Calculated properties

Au3Ti8N6 in P63/mmc was studied in r²SCAN, where its heat of formation equals -1.50 eV per atom.

Within r2SCAN+U, Al1 Ni16 O32 Si7 in P4̄3m, #215 (remark: the magnetic order is undecided) is found to have a net spin moment of 0.27 μB/atom.

Within r²SCAN, κ-carbide Co₃AlC is found to have a G-modulus of 122 GPa and a modulus of elasticity in tension of 310 GPa.

Within r²SCAN, Ga3 Ir3 Mn1 Pt1 in I4₁/amd, #141 (remark: the magnetic order is undecided) is found to have a largest atomic magnetic moment of 3.87 μB, a saturation magnetization of 0.00 T, a magnitude of the spin polarization at the Fermi level of 0.00 % and a min(E_non-FM) − E_FM of -45 meV per magnetic atom.

Within r2SCAN+rVV10, As1 Ca1 Li1 in P6₃/mmc, #194 is found to have a G-modulus of 42 GPa and a modulus of elasticity in tension of 98 GPa.

ScNbSi2O8 in I-4m2 was studied in derived from the study of a defect (r2SCAN, against HSE06's band edges), and from the study of self-trapping (r2SCAN, with the carrier's self-interaction removed), where its reaction energy for replacement of a hole by a proton equals -1.62 eV.

The (001) facet of Ge1 Ti1 Zr1 in P4/nmm, #129 was studied in r²SCAN, where its E_surf equals 1.83 J m⁻².

Within r²SCAN, Ca1 Hf1 Lu2 Se6 in Cmcm, #63 is found to have a G-modulus of 23 GPa and a modulus of elasticity in tension of 57 GPa.